Computed values

r2SCAN+rVV10//rev-vdW-DF2 predicts that NH2* → NH* + H* on the Si-terminated TaSi2(10-12) surface (remark: the same calculation in rev-vdW-DF2 missed its lab check; the surface itself rearranges) has a forward activation barrier from the adsorbed reactant of 1.46 eV. transition-state theory on r2SCAN+rVV10 (no better than guessing on published processes) predicts that the initial uptake of tricarbonyl(cycloheptatriene)molybdenum after the inhibitor ethanol (100 Pa; a full layer wherever it stays) on bare Mo(110) versus amorphous SiO2 with 4.1 OH per nm² (precursor at 10 Pa) (remark: this method missed its lab check on sticking probabilities; first steps on ideal surfaces, not a film's selectivity; one patch of a glass that a learned potential made; the limits are for a further step that takes 1 s or no time; the slab has a lower form; this approach missed its lab check on selectivity; uptake on Mo(110) is rough; uptake on SiO2 may be too low) has a lower limit of the common logarithm of the Mo(110)-to-SiO2 uptake-rate ratio at 250 °C of -12.1, a lower limit of the common logarithm of the Mo(110)-to-SiO2 uptake-rate ratio at 350 °C of -10.5, an upper end of the range of log10(rate on Mo(110) / rate on SiO2) for uptake at 250 °C of -9.4 and an upper end of the range of log10(rate on Mo(110) / rate on SiO2) for uptake at 350 °C of -6.2. PBEsol ΔSCF on r2SCAN+rVV10 geometries gives a surface Ti atom (bonded to 8 Si, and to C of the adsorbate; 0.1 Å above the adsorbate-free surface's top heavy atom) beside intact adsorbed MgCp2 on clean (001) face of TiSi2 in the C54 structure (coverage = 0.64/nm2) (remark: its lab check passed, but had no case like this; the thin slab distorts; the surface is metastable, as it has a lower form; partly dissociated, with a bond stretched by over 18%) a Ti 2p3/2 relative binding energy (substrate line set to zero) of 0.67 eV. r2SCAN+rVV10//rev-vdW-DF2 gives HCl on I/Rh(111) at an I precoverage of 6.0 atoms/nm² (simulation cell of 1.01 nm² in the surface plane) (remark: the same calculation in rev-vdW-DF2 missed its lab check on clean surfaces; the slab's lower magnetic state isn't used) a ΔE_ads (negative for stable adsorption) of -0.45 eV.